Compound, Space group, System, Theory, Density of states within about 0.2 eV of the Fermi level [states/eV per atom]
VRh4Pt4, I4/mmm, "(1 0 0) surface, 8.1 Å slab", DFT (PBEsol), 1.204